{"compound": "TiSi2 (Strukturbericht C54), (011) twin boundary, S on Ti site", "system": "areal solute density 1/1.13 nm⁻², indices referred to a cell with a < b < c", "method": "r²SCAN", "remark": "not checked against measurements; the fracture surfaces are metastable", "Rice-Wang strengthening energy per solute atom (positive = strengthening, negative = embrittling), solute in its most stable site on either fracture surface [eV]": -3.51, "Δ(2γ_int), solute at its most stable site on either fracture surface [J/m^2]": -0.50, "E(solute at its most stable site on either fracture surface) − E(solute substituted in bulk TiSi2) [eV]": -4.18}
{"compound": "diamond cubic Si", "space_group": "Fd-3m", "system": "N migration by the interstitial mechanism, path: the lowest for long-range travel, charge -1", "method": "PBEsol", "remark": "the same calculation in r2SCAN missed its lab check", "ΔP_min, lowest principal value of the transition-state elastic dipole tensor less the orientational average of the ground-state one (P > 0 for expansion) [eV]": -17.1, "intermediate principal component of the activation elastic dipole, saddle point minus orientation-averaged ground state (positive if it expands the crystal) [eV]": -3.9, "largest principal value of the saddle-point elastic dipole tensor relative to the orientationally averaged ground-state dipole tensor (positive for lattice expansion) [eV]": 7.3}
{"compound": "amorphous InGaZnO4", "system": "24 Zn atoms, defect-free, quenched sample 8", "method": "r²SCAN", "remark": "not checked against measurements; a learned potential made the glass", "rms deviation of per-atom initial-state Zn 1s shifts from their mean [eV]": 0.33, "minimum initial-state Zn 1s binding energy shift relative to the mean [eV]": -0.60, "max. initial-state Zn 1s BE shift (vs. the mean of these Zn atoms) [eV]": 0.90}
{"compound": "aqueous conversion of [Cu(NO3)2(H2O)4] (octahedral, doublet, ligand bound by 2 O) to [Cu(NO3)2(H2O)3] (square pyramidal, doublet, ligand bound by 2 O)", "system": "balanced by liquid water; ligand, in any protonation state: nitrate", "method": "LC-ωPBE-D3(BJ)/SMD//B3LYP-D4 with no outer waters", "remark": "not checked against measurements", "standard Gibbs energy change at 25 °C [kJ mol⁻¹]": -13.4}
{"compound": "amorphous In-Zn-O with In:Zn = 1:3", "system": "Zn atom (with a share of the trapped electrons; neighbours O at 1.98, 2.06 and 2.07 Å; nearest metal Zn at 2.61 Å; 1.7 Å from the defect) at an O vacancy (charge 0; the missing O was bonded to 1 In and 3 Zn; nearest metals Zn at 1.7 Å, Zn at 1.8 Å, In at 2.0 Å, Zn at 2.4 Å and In at 3.3 Å)", "method": "r²SCAN", "remark": "such values missed their lab check; a learned potential made the glass", "⁶⁷Zn NQCC (C_Q) [MHz]": 10.6, "electric field gradient asymmetry parameter": 0.59}
{"compound": "amorphous Ga-Zn oxide (Ga:Zn = 1:5)", "system": "Zn atom (neighbours O at 1.95, 1.96 and 1.99 Å; nearest metal Zn at 2.86 Å; 1.92 Å from the defect) at an O vacancy (charge +1; the missing O was bonded to 1 Ga and 3 Zn; nearest metals Ga at 1.7 Å, Zn at 1.9 Å, Zn at 2.2 Å, Zn at 2.7 Å and Zn at 3.3 Å)", "method": "LAK on r2SCAN geometries", "remark": "a learned potential made the glass; the structure isn't a minimum in HSE06; this form is never the stable one in HSE06", "s-projected atomic spin population (PAW sphere) [electrons]": 0.038, "p spin population ρp inside the atom's PAW sphere [electrons]": 0.046, "local d spin magnetization in the PAW sphere [electrons]": 0.007}
{"compound": "c-C(CHCH2)CHCHCHCH/Ni(111)", "method": "r2SCAN+rVV10//rev-vdW-DF2", "remark": "the same calculation in rev-vdW-DF2 missed its lab check", "ΔE_form (ref. CH4(g) and H2(g)) [eV]": 6.57}
{"compound": "pristine molybdenum (110) substrate", "system": "surface Mo atom (bonded to 10 Mo, and to Al of the adsorbate; 0.1 Å below the adsorbate-free surface's top heavy atom; one of 2 alike) beside reacted AlMe2(OiPr) (split into C4H10AlO (on Mo) and CH3 (on Mo)), surface coverage 0.89 nm⁻²", "method": "r2SCAN+rVV10", "remark": "other products may be lower", "lower end of the Mo–Mo bond-length range [Å]": 2.57, "longest Mo–Mo bond [Å]": 3.24, "length of the Mo-Al bond to the adsorbed species [Å]": 2.62}
{"compound": "fragmentation of surface-bound Mo(NH3)F into surface-bound MoF and NH3 on the (001) face of beta-Mo2N terminated by molybdenum and nitrogen", "method": "harmonic transition-state theory on RPBE//rev-vdW-DF2", "lg(k_fwd/s⁻¹) at 200 °C": 10.5, "lg(k_fwd/s⁻¹) at 300 °C": 10.8, "lg(k_fwd/s⁻¹) at 400 °C": 11.1}
{"compound": "B4C", "space_group": "Cm", "system": "interstitial Zn", "method": "r2SCAN with HSE06 band edges", "remark": "a lower state may be missing; such peaks were too low in GaN", "vertical emission energy for radiative hole capture by the 0 state [eV]": 0.89}
{"compound": "the aqueous equilibrium [Au(H2O)2]⁺ + CH4N2S ⇌ [Au(CH4N2S)(H2O)]⁺ + H2O", "system": "ligand, in any protonation state: thiourea", "method": "ωB97M-V/SMD//B3LYP-D4 with no outer waters", "remark": "this method missed its lab check; the method's mean absolute error on like measurements is 8.1 log units", "log K for binding at 25 °C": 17.8, "standard reaction free energy ΔG° at 25 °C [kJ mol⁻¹]": -101.5}
{"compound": "the aqueous cleavage of the Ge-O bond of GeH2(GeH3)-OH (a cluster model of germanium) by HCl", "system": "3 further explicit waters, etchant at 1 mol/L, its parts already together, associative path", "method": "LC-ωPBE-D3(BJ)/SMD//B3LYP-D4", "remark": "this method missed its lab check; no saddle was found, so a constrained structure stands in for it; in ωB97M-V/SMD it lies below a neighboring minimum, so is no barrier from that side", "G(TS2) − G(separated reactants) for the Ge–O bond-breaking step at 25 °C [kJ mol⁻¹]": -7.1}
{"compound": "HCHO on a distorted clean cubic TaN(100) surface", "system": "not dissociated, surface concentration 0.65E14 cm-2", "method": "r2SCAN+rVV10", "remark": "the thin slab distorts; the surface is metastable, as it has a lower form", "shortest C-Ta bond length between adsorbate and surface [Å]": 2.26, "shortest O-Ta bond length between adsorbate and surface [Å]": 1.91, "largest change in carbon-oxygen bond length on adsorption [Å]": 0.262, "largest change in carbon-hydrogen bond length on adsorption [Å]": -0.011}
{"compound": "SnO2 (P42/mnm) with Ge on 4.17% of the Sn sites (1.1×10²¹ cm⁻³)", "system": "periodic array of neutral dopants, at the undoped r2SCAN lattice, no spin-orbit coupling", "method": "TASK on r2SCAN geometries", "remark": "not checked against measurements", "rms electron–defect scattering matrix element of the dopant multiplied by supercell volume Ω, for q = 0.65 Å⁻¹ at 1.50 eV from the conduction band edge [eV Å³]": 3}
{"compound": "SiO2(101) surface (α-cristobalite) bearing 4.9 OH/nm² as single silanols", "system": "reaction O-H* + SiMe3(NEt2) → O-SiMe3* + HNEt2 (first ligand exchange), surface supercell of 1.63 nm²", "method": "HSE06-D3(BJ)//r2SCAN+rVV10", "remark": "r2SCAN+rVV10 missed its lab check on barriers; the saddle covers only part of the step", "barrier height referenced to the adsorbed state [eV]": 0.64, "relative energy of the transition state (zero = separated reactants) [eV]": -0.40, "reverse activation energy from the adsorbed products [eV]": 1.15, "Ea,overall incl. desorption (largest energy increase from any state to a later one) [eV]": 0.64}
{"compound": "SiHMe3 adsorbed on bare Ru(0001)", "system": "coverage 0.99 per nm², reacted: split into SiC3H9 (on Ru) and H (on Ru), 1 Si-H bond opened", "method": "vdW-DF2", "remark": "the same calculation in r2SCAN+rVV10 missed its lab check; other products may be lower", "energy change on reactive adsorption of the gas-phase molecule (negative if exothermic) [eV]": -0.73}
{"compound": "bare Cu(111)", "system": "reaction HfCp(NMe2)3 → C11H22HfN3* + H* (by C-H scission; HfCp(NMe2)3 = (cyclopentadienyl)tris(dimethylamido)hafnium) at a full inhibitor layer of pyridine (bound by pyridine → C5H4N* + ½ H2; 4.7 per nm²), less one molecule per cell,, 1.48 nm² cell, gas at 10 Pa", "method": "transition-state theory on optB88-vdW//r2SCAN+rVV10", "remark": "not checked against measurements; with estimated vibrations", "kB T² d ln k/dT for the reaction from the adsorbed state at 250 °C [eV]": 1.50, "common logarithm of the forward reaction rate coefficient (per second, from the adsorbed state) at 250 °C": -1.7, "log10 of the reaction probability per impingement at T = 250 °C": -11.2}
{"compound": "HfAl", "space_group": "Cmcm", "system": "exchange of a host Al atom with a neighboring Al vacancy, 3.25 Å hop along (1, 0, 0) in fractional coordinates", "method": "LAK + a wind-force scattering model", "remark": "the same calculation in r2SCAN missed its lab check; its sign is often wrong in transition metals", "K (= Z*w·ρ, j ∥ jump direction, negative along the electron flow) [μΩ cm]": 143}
{"compound": "the aqueous cleavage of the Ge-Cl bond of Ge(OH)3-Cl by water", "system": "3 further explicit waters, in pure water, associative path", "method": "ωB97M-V/SMD//B3LYP-D4", "remark": "this method missed its lab check", "G_rel of the reactant complex (RC) at 25 °C, with the infinitely separated reactants set to zero [kJ mol⁻¹]": 11.5, "Gibbs free energy of the first transition state (Ge-O bond formation) relative to the separated reactants at 25 °C [kJ mol⁻¹]": 22.2, "Gibbs free energy at 25 °C of adduct intermediate Int1 referenced to the infinitely separated reactants [kJ mol⁻¹]": 6.5, "free energy of intermediate 2 (an adduct) with respect to the isolated reactants at 25 °C [kJ mol⁻¹]": 23.5, "ΔG‡ for Ge-Cl bond cleavage via TS3 measured from the separated reactants at 25 °C [kJ mol⁻¹]": 28.2, "Gibbs free energy of the product complex relative to the separated reactants at 25 °C [kJ mol⁻¹]": 12.7}
{"compound": "single Sb atom on freestanding h-BN monolayer with a 21.8° tilt grain boundary of pentagon-heptagon (5-7) pairs containing B-B bonds", "method": "r2SCAN+rVV10", "remark": "this method missed its lab check", "maximum binding energy over all sites, relative to the free atom (positive = bound) [eV]": 0.38, "transition-state energy for penetration relative to the free atom [eV]": 5.78, "lowest-energy-site energy with respect to bulk antimony [eV]": 2.41, "energy at the through-sheet saddle point with respect to bulk antimony [eV]": 8.57, "most favourable site energy, adatom on the perfect sheet taken as zero [eV]": -0.22, "energy at the top of the pass-through path measured from the adatom state on the pristine monolayer [eV]": 5.94}
{"compound": "single Ta vacancy in amorphous TaB2", "system": "mean of the per-site values", "method": "r²SCAN", "remark": "not checked against measurements; a learned potential made the glass; sites were chosen for an easy hop of the host's atom", "ΔE‡ for a neighboring Ta atom hopping into the vacancy [eV]": 1.90}
{"compound": "RuSi", "space_group": "Pm-3m", "system": "interstitial silicon", "method": "RPBE + dilute-defect thermodynamics", "remark": "not checked against measurements; may not be converged with the cell's size", "low-T effective defect formation energy, E_f^eff, for the on-stoichiometry crystal [eV]": 5.94}
{"compound": "TaF5/hydroxylated m-HfO2(-111), OH density 2.3 nm⁻² terminal and 2.3 nm⁻² bridging", "system": "not dissociated, surface concentration 0.76E14 cm-2", "method": "ωB97M-V//r2SCAN+rVV10", "remark": "not checked against measurements; partly dissociated, with a bond stretched by over 18%; distant slab atoms move, so it may depend on the cell's size; counts from the monomer, though the vapour can be largely dimers; a bond of the surface opens", "ΔE_ads (negative means binding) [eV]": -3.68}
{"compound": "clean (110) surface of tungsten", "system": "reaction RuCp2 → C10H9Ru* + H* (by C-H scission; RuCp2 = bis(cyclopentadienyl)ruthenium), supercell area of 1.13 nm²", "method": "rev-vdW-DF2//r2SCAN+rVV10", "remark": "r2SCAN+rVV10 missed its lab check on barriers; crowded by its periodic images; the adsorbed molecule has a nearly broken bond", "surface reaction barrier starting from the adsorbed state [eV]": 0.08}